First-principles data

compound	space group	system	functional	remark	result
otherwise clean InP(110) surface	-	reaction AsH3(g) + CH3* → AsH2* + CH4(g) (exchange with a surface group; the molecule's H atom bonds to the surface group's C atom, and the rest of the molecule stays on the surface) at a surface In atom, a neighbouring P bears H, 1.47 nm² cell	transition-state theory on RPBE//r²SCAN+rVV10	not checked against measurements	base-10 logarithm of the per-site rate (s⁻¹, per free site) of barrier crossing from the gas at 1 Torr and 400 °C -5.2; base-10 logarithm of the per-site rate (s⁻¹, per free site) of barrier crossing from the gas at 1 Torr and 550 °C -3.9; base-10 logarithm of the per-site rate (s⁻¹, per free site) of barrier crossing from the gas at 1 Torr and 700 °C -3.0
HCOO(ads) on O-precovered Ru(10-15) with an O areal density of 8.9 × 10^14 cm⁻²	-	1.35 nm² cell	optB88-vdW//rev-vdW-DF2	the same calculation in rev-vdW-DF2 missed its lab check on clean surfaces; the search may have missed a lower arrangement of the layer	E_form (ref. H2O(g), CH4(g), H2(g)) 0.80 eV; shift in adsorption energy vs. the clean surface (positive if weaker) 0.89 eV
MgO	Fm-3m	Li on Mg's site next to Na on Mg's site, charge -1, spin 1/2, about Cs symmetry	DFT-HSE06	HSE06, which gave the structure, may spread the hole too far	total spin population on the Li atoms 0.00 electrons; total spin population on the Mg atoms -0.02 electrons; total spin population on the Na atoms 0.00 electrons; total spin population on the O atoms 1.02 electrons
C on Si's site near the interface of SiO2 on the polar faces of 4H-SiC	-	2.1 Å into the amorphous SiO2 from interface 1, the Si face, (0001), of 4H-SiC against SiO2, at a site bonded to 4 O	DFT-HSE06	one site in one model; one charge is only metastable; includes a wider rearrangement of the stack; this method missed its lab check	thermodynamic transition level ε(+1/0) relative to the 4H-SiC valence band maximum -1.37 eV; +1/0 charge-transition level with respect to the 4H-SiC CBM, positive below it 4.50 eV; thermodynamic charge-state transition energy (+1/0) measured from the valence band top of amorphous SiO2 0.90 eV; CTL (+1/0) depth below the a-SiO2 CBM 6.58 eV
Mo2C	Pbcn	diffusion of interstitial F, in the fastest direction, along [001], under 1 bar each of HF and H2, as if the solution stayed dilute and no compound formed	r²SCAN + harmonic transition-state theory	not checked against measurements	log₁₀ of the permeability Φ (atoms m⁻¹ s⁻¹) at 100 °C -30.3; log₁₀ of the permeability Φ (atoms m⁻¹ s⁻¹) at 400 °C -9.1; log₁₀ of the permeability Φ (atoms m⁻¹ s⁻¹) at 800 °C 0.8
amorphous Si3N4 with 4.3 × 10¹⁴ F/cm² and 4.3 × 10¹⁴ NH/cm²	-	etch step (*N)2(*NH)SiF + HCl(g) → (*N)(*NH)SiClF + *NH (HCl breaking the Si-N back bond (to *N)), at the Si that starts bonded to F at 1.59, N at 1.69, N at 1.80 and N at 1.84 Å, whose 1.80 Å bond breaks, 1.16 nm² cell	transition-state theory on RPBE//r²SCAN+rVV10	r2SCAN+rVV10 missed its lab check on barriers; its edge-sharing tetrahedra may be unusually reactive; one patch of a glass that a learned potential made; one site of one small amorphous model; the surface is metastable, as it has a lower form	log10 reaction rate (s⁻¹ per free site, from gas, 1 Torr, 25 °C) -20.8; log10 reaction rate (s⁻¹ per free site, from gas, 1 Torr, 250 °C) -11.1; log10 reaction rate (s⁻¹ per free site, from gas, 1 Torr, 600 °C) -5.9
aqueous reaction in which the HO2⁻ anion oxidizes the silicon–germanium bond of the SiGe model cluster SiH2F-GeH3	-	3 further explicit waters, etchant at 1 mol/L, multistep oxidation	DLPNO-CCSD(T)/CBS//B3LYP-D4 plus ωB97M-V/SMD solvation	this method missed its lab check; the change with temperature is unreliable; ωB97M-V's barriers for Ge and SiGe are far above those from measured etch rates	log10(k_Eyring/s⁻¹) per bond at 80 °C with 1 mol/L etchant 9.3
gas-phase formation of SiH2(OCH3)2 and BH2OCH3 from SiH(OCH3)3 and BH3 via ligand exchange	-	-	PBE0-D3(BJ)//ωB97X-D3(BJ)	not checked against measurements	ΔH_r(T = 298 K) -42.1 kJ mol⁻¹
m-HfO2	-	pair made of substitutional W on the Hf site and an O vacancy defect (WHf–VO), charge 0, spin 1, on the O site with 4 Hf at a mean 2.20 Å, about C1 symmetry, nucleus: O with 2 Hf at 2.04 to 2.10 Å and 1 W at 2.06 Å, 2.06 Å from the atom with the most spin	PBEsol on HSE06 geometries	-	isotropic ¹⁷O HFCC 2.62 MHz; axial component of the ¹⁷O hyperfine tensor, (A∥ − A_iso)/2 -3.20 MHz; electric quadrupole interaction constant eQV_zz/h of O-17 -2.49 MHz; net unpaired spin inside the atomic Voronoi polyhedron 0.102 electrons
clean RuAl(110) surface	-	ordered monolayer of the alkyne C20H38 (R-C≡CH → RCC* + ½ H2, R = octadecyl), 3.99 molecules per nm², 1 per cell	r²SCAN+rVV10 on rev-vdW-DF2 geometries	this kind of calculation missed its lab check; r2SCAN+rVV10's magnetism here may be an artefact; such changes were mostly too negative	work function shift relative to the uncoated surface -0.76 eV
one Zn atom on suspended single-layer 1H-MoTe2 containing one Mo vacancy	-	where it lands, in a periodic sheet of 62 atoms	HSE06+rVV10 on r²SCAN+rVV10 geometries	-	ε_HOMO relative to E_vac on the atom's side -4.89 eV; absolute LUMO level on the vacuum scale, atom side -4.09 eV
a shorted capacitor of tetragonal (P4mm) KNbO3 (001) between VN(001) electrodes	-	17 cation planes thick, ending in KO, rock-salt VN strained to fit the film, started as one domain, polarity named as it started	PBEsol on r²SCAN+rVV10 geometries	the same calculation in HSE06 missed its lab check; the film split into two opposed domains, so its polarization and field are only means; carriers spilled into the film in r2SCAN+rVV10, so barriers and fields reflect a pinned band edge, not the interface; rough, as the potential in the film isn't linear	n-type Schottky barrier with polarisation pointing away from the interface -0.55 eV; electron barrier Φ_e at the interface with positive bound polarization charge -0.57 eV; p-type Schottky barrier with polarisation pointing away from the interface 2.05 eV; p-type Schottky barrier with polarisation pointing towards the interface 2.07 eV
indium zinc oxide (amorphous, 1 In per 3 Zn)	-	In atom (bonded to 6 O; 3.99 Å from the defect) at an O vacancy holding one H (charge +1; as H on metal; the missing O was bonded to 3 In and 1 Zn; nearest metals In at 2.0 Å, In at 2.3 Å, Zn at 2.6 Å, In at 2.7 Å and In at 3.6 Å)	HSE06 on r²SCAN geometries	such values missed their lab check, which had only other elements; a learned potential made the glass	¹¹⁵In nuclear quadrupole coupling constant (C_Q) -203 MHz
Si dangling bond (backed by three C) with added SH near the interface of Al2O3 on 4H-SiC(0001)	-	0.9 Å into the 4H-SiC from interface 1, the Si face, (0001), of 4H-SiC against Al2O3	DFT-HSE06	one site in one model; the site was built around H, so may be tight; a lower structure may be missing; the passivant also bonds to other atoms; a nearby site is lower; a lower state of another sort isn't counted; its depth differs with its charge; not checked against measurements	passivation reaction energy (negative if exothermic) exchanging atoms with orthorhombic S8 and H2 molecules (Fermi level at mid-gap of 4H-SiC) 0.13 eV; defect passivation reaction energy from H2S evolving 1/2 H2, exothermic negative, E_F at midgap of 4H-SiC 0.56 eV
α-quartz SiO2(10-10) with 7.6 vicinal silanols per nm², after adsorbing 0.8 HF per nm²	-	1.31 nm² cell	r²SCAN+rVV10	-	back bonds broken per computational cell 0
Al-doped ferroelectric ZrO2 (Pca21, 6.25% cation substitution, 1.56% of O sites vacant for charge compensation) with dopants filling adjacent (001) cation planes one after another	-	stress-free, Zr30Al2O63 cell, uniform polarization reversal with oxygen crossing the cation planes, through Pbcm	DFT-PBEsol	the same calculation in r2SCAN+rVV10 missed its lab check; real films switch at far lower fields	E_c,int from the path's maximum slope, forward direction 10.9 MV/cm; intrinsic coercive field from max. dE/dP along the path, backward switching 10.9 MV/cm
bare Ir(111) surface	-	reaction RuCp2 → C10H9Ru* + H* (dissociative adsorption), 1.02 nm² cell	RPBE//r²SCAN+rVV10	not checked against measurements	E_ads before reaction (negative = bound) 0.44 eV; overall reaction energy, from the separated reactants to the product 0.47 eV; reaction energy relative to the separated reactants, product at the best site found 0.68 eV
Si30B8O72 glass (a borosilicate with cation ratio B:Si = 4:15)	-	one NH3 molecule, at one cell's bottleneck, in a ring of 7 Si, 1 B and 8 O atoms, centred 2.19 Å from the nearest atom of the undisturbed glass, closest contact H to O 2.04 Å	transition-state theory on r²SCAN+rVV10	not checked against measurements; the glass is a bond-switching model; a lower path may be missing; uncertain by an order of magnitude or more; a real film may be far more permeable	decimal logarithm of the permeability P (mol m⁻¹ s⁻¹ Pa⁻¹) of that simulation cell in the dilute-gas limit at 200 °C -25.9; decimal logarithm of the permeability P (mol m⁻¹ s⁻¹ Pa⁻¹) of that simulation cell in the dilute-gas limit at 400 °C -22.9; decimal logarithm of the permeability P (mol m⁻¹ s⁻¹ Pa⁻¹) of that simulation cell in the dilute-gas limit at 900 °C -19.7
C on Ga's site with added H near the interface of Si3N4 on the polar faces of GaN	-	0.5 Å into the GaN from interface 1, the Ga face, (0001), of GaN against Si3N4	DFT-HSE06	one site in one model; this method missed its lab check	Fermi-contact term A_iso for N-14, atom of highest spin density, q = -1 20.7 MHz
indium gallium oxide (amorphous, 2 In per 1 Ga)	-	O atom (bonded to 2 In and 1 Ga; to 3 In and 1 Ga without the defect; 3.02 Å from the defect) at an O vacancy holding one H (charge -1; as H on metal; the missing O was bonded to 2 In and 1 Ga; nearest metals In at 1.6 Å, Ga at 1.8 Å, In at 2.2 Å, In at 3.5 Å and In at 3.5 Å)	LAK on r²SCAN geometries	such values missed their lab check; a learned potential made the glass; it may ionize in a larger cell; metals trap two of the electrons, and in HSE06 such forms are almost never as stable as charge +1	electric quadrupole coupling constant C_Q of the O-17 nucleus 3.26 MHz
baddeleyite (ZrO2)	-	pair made of substitutional C on the O site and substitutional Sr on the Zr site (CO–SrZr), charge +1, spin 1/2, on the O site with 3 Zr at a mean 2.09 Å, about C1 symmetry, nucleus: O with 4 Zr at 2.09 to 2.35 Å, 2.58 Å from the atom with the most spin	DFT-HSE06	this charge is never the stable one	smallest-magnitude principal value of the ¹⁷O hyperfine tensor -0.65 MHz; intermediate-magnitude principal value of the ¹⁷O hyperfine tensor -0.77 MHz; oxygen-17 hyperfine interaction tensor eigenvalue farthest from zero -7.87 MHz; core spin-polarisation contribution to A_iso(¹⁷O) 1.50 MHz
gaseous WO2(NEt2)2⁺	-	doublet, cation of: bis(diethylamido)dioxotungsten	ωB97X-D3(BJ)	-	central atom–ligand distance d(W–O) 1.701 angstrom; center-to-ligand d_min(W–N) 1.909 angstrom; maximum W–N distance (central atom to ligand) 2.100 angstrom; nitrogen–tungsten–nitrogen angle 109 degrees; smallest nitrogen–tungsten–oxygen angle 104 degrees; ∠(N–W–O)_max 112 degrees
CH3O adsorbed on Rh(111) precovered with 1.9 (MeCp) per nm²	-	1.57 nm² cell	rev-vdW-DF2	-	net QTAIM charge on the adsorbate -0.46 e; adsorption-induced work function shift Δφ -0.14 eV; highest harmonic vibrational frequency of the adsorbate 2968 cm^-1
CH3CH2I adsorbed on Mo(110) precovered with 1.1 PhMe per nm²	-	1.75 nm² cell	optB88-vdW//rev-vdW-DF2	the same calculation in rev-vdW-DF2 missed its lab check on clean surfaces; the clean surface's cell may differ in width	shift in adsorption energy vs. the clean surface (positive if weaker) 0.08 eV
N-terminated ε-TaN(10-11) with subsurface interstitial O	-	the most weakly bound atom of an adsorbed layer of 4.8 O atoms/nm² (4 per cell), with the others left on the surface, most stable site 2.15 to 4.3 Å deep	BEEF-vdW on rescaled rev-vdW-DF2 geometries	the same calculation in rev-vdW-DF2 missed its lab check on pure metals	ΔE relative to on-surface O 1.25 eV
perovskite CaTiO3 with 2 Na for Ca and 1 O vacancy in 8 formula units	-	lowest arrangement found, stress-free, space group P1, pseudocubic axes a ≤ b ≤ c	DFT-PBEsol	not checked against measurements; the perovskite cell's tilts and polarity may come from its cation order	⟨B–X–B⟩ angle (B = octahedral cation, X = bridging anion) 155.0 degrees; max. cell-angle deviation from 90° 1.0 degrees
elementary step H2* → 2 H* on the Al/Co-terminated (110) surface of CoAl bearing 3.3 preadsorbed N(CH3)2 per nm²	-	0.91 nm² cell	RPBE//rev-vdW-DF2	the saddle is mainly another motion than the bond's breaking; the clean surface's value is doubtful	ΔE_a,app (covered − clean), with gas-phase reference states 0.07 eV
a free-standing (001) film of 6 cation layers cut from monoclinic (P21/c) ZrO2	-	2×1 cell, bare, doped with 2 Gd for Zr and 1 O vacancy per 54 Å² cell, dopants in the middle layers	r²SCAN on r²SCAN+rVV10 geometries	not checked against measurements; includes the doped film's leaving its phase	energy to dissolve cubic bixbyite Gd2O3 in the host and precipitate monoclinic ZrO2 0.169 eV per Gd; absolute change on doping in the vacuum-level difference between the two faces 0.02 eV
gallium zinc oxide (amorphous, 2 Ga per 1 Zn)	-	Ga atom (with a share of the trapped electrons; neighbours O at 1.83, 1.97 and 2.00 Å; nearest metal Ga at 2.46 Å; 2.41 Å from the defect) at interstitial H (charge -1; as a hydroxyl; nearest metals Zn at 2.4 Å, Ga at 2.4 Å, Ga at 2.4 Å, Zn at 2.5 Å and Ga at 2.6 Å)	LAK on r²SCAN geometries	such values missed their lab check; a learned potential made the glass; metals trap two of the electrons; includes a lasting rearrangement of the glass	⁷¹Ga NMR quadrupolar coupling parameter C_Q -33.2 MHz; electric field gradient asymmetry parameter 0.67
a 4-atom Bi cluster on bare TiC(100)	-	lowest flat-lying form	r²SCAN+rVV10	-	shortest Bi-Bi distance in the cluster 3.04 angstrom; closest contact with a surface C atom 2.26 angstrom; net Bader charge of the cluster 0.46 e; cluster-projected net spin moment, Hirshfeld scheme 0.0 Bohr magnetons; adhesion energy relative to the free cluster frozen in its supported geometry (positive = bound) 7.50 eV
AlN	-	substitutional Y on the Al site (YAl), net spin 1 μB at charge +1 and 0 μB at charge 0	DFT-r2SCAN	one charge would lose its carrier to a band; such barriers missed their lab check, and real ones can be far lower	classical barrier for hole capture at charge state 0 (configuration-coordinate diagram) 0.27 eV
free-standing (-111) slab of monoclinic (P21/c) Hf0.5Zr0.5O2 with 6 cation layers	-	Hf and Zr in alternate planes, with 2 H2O taken up on each face, doped with 1 Ge for Hf per 44 Å² cell, dopants in the outermost cation layer at the face with the higher vacuum level before doping	r²SCAN+rVV10	this method missed its lab check; includes a lasting rearrangement of the host	Ge segregation energy relative to the film centre, negative when favourable -0.666 eV per Ge